Simulation summary

With HSE06 on r²SCAN geometries, we obtain for H on N's site at the perfect basal screw dislocation in GaN (P63mc) (Burgers vector 1/3⟨11-20⟩, line along ⟨11-20⟩, core structure: shuffle set, in the middle of a six-membered ring, one defect per 12.7 Å of line) (remark: the same calculation in r2SCAN missed its lab check in Si) a binding energy to the dislocation (positive if they attract, charge +2) of 1.77 eV and a binding energy to the dislocation (positive if they attract, charge 0) of 2.78 eV.

Calculations on the Si vacancy at the perfect screw dislocation in Si (Fd-3m) (Burgers vector 1/2⟨110⟩, line along ⟨110⟩, core structure: glide set, reconstructed with a double period, one defect per 15.4 Å of line) with r2SCAN (remark: this method missed its lab check; the clean core has a lower form) yield a binding energy to the dislocation (positive if they attract, Fermi level 0.21 eV above the valence band) of 2.45 eV and a binding energy to the dislocation (positive if they attract, Fermi level 0.57 eV above the valence band) of 2.44 eV.

With r2SCAN, we obtain for Si on C's site at the Si core of the Lomer edge dislocation in SiC (F-43m) (Burgers vector 1/2⟨110⟩, line along ⟨110⟩, glide plane (001), core structure: 5/7 ring, one defect per 12.3 Å of line) (remark: this method missed its lab check in Si; the crystal between the cell's cores is strongly sheared) a binding energy to the dislocation (positive if they attract, charge 0) of 4.36 eV and a binding energy to the dislocation (positive if they attract, charge +1) of 4.67 eV.

With r2SCAN, we obtain for As on Ga's site at the As core of the 30° Shockley partial in GaAs (F-43m) (Burgers vector 1/6⟨112⟩, line along ⟨110⟩, glide plane (111), core structure: glide set, with its core atoms paired along the line, one defect per 16.0 Å of line) (remark: this method missed its lab check in Si) a binding energy to the dislocation (positive if they attract, Fermi level at mid-gap, charge 0 at the core and +1 in the bulk) of 0.84 eV and a binding energy to the dislocation (positive if they attract, charge 0) of 0.97 eV.

Calculations on interstitial Co at the Lomer edge dislocation in Ge (Fd-3m) (Burgers vector 1/2⟨110⟩, line along ⟨110⟩, glide plane (001), core structure: 5/7 ring, one defect per 16.1 Å of line) with r2SCAN (remark: this method missed its lab check in Si; the crystal between the cell's cores is strongly sheared) yield a binding energy to the dislocation (positive if they attract, charge 0) of 0.88 eV.

With RPBE on PBEsol geometries, we obtain for interstitial S at the 1/2⟨111⟩ screw dislocation in W (Im-3m) (1/2⟨111⟩ dislocation, line along ⟨111⟩, one defect every 8.2 Å along the dislocation) (remark: the same calculation in r2SCAN missed its lab check) a binding energy to the dislocation (positive if they attract) of 4.29 eV.

Calculations on Si on In's site at the In core of the 30° Shockley partial in InP (F-43m) (Burgers vector 1/6⟨112⟩, line along ⟨110⟩, glide plane (111), core structure: glide set, with its core atoms paired along the line, one defect per 16.7 Å of line) with HSE06 on r²SCAN geometries (remark: the same calculation in r2SCAN missed its lab check in Si; includes the potential of a charged line, which depends on the cell) yield a binding energy to the dislocation (positive if they attract, charge +1) of 0.74 eV.

Calculations on Y on Ru's site at the basal ⟨a⟩ edge dislocation in Ru (P63/mmc) (slip vector 1/3⟨11-20⟩, slip plane (0001), line sense along ⟨1-100⟩, linear defect density 1 per 9.3 Å) with PBEsol (remark: the same calculation in r2SCAN missed its lab check in other metals) yield a binding energy to the dislocation (positive if they attract) of 3.15 eV.